Compound; Symmetry; Case; Theory; Remark; Result
Hf2Ag5Au3; #38; -; PBEsol; doubtful: it relaxed to a cell whose proportions differ from the given one's by over 8%; "electronic DOS in a window of about ±0.4 eV centered on the Fermi energy 0.483 states/eV per atom; enthalpy of mixing ΔH_mix from the I4/mmm end members HfAu4 and HfAg4 -1.337 meV atom⁻¹"
TaPO5; #129; substitutional As impurity at the P site, 1-in-8 replacement; r2SCAN; doubtful; substitution energy E_sub 4.27 eV
CaSb(10-10) slab; #194; slab thickness = 12.3 Å; HSEsol+SOC; -; calculated band gap Eg 0.00 eV
InGaWO6; P-421m; -; PBEsol; -; compression modulus 198 GPa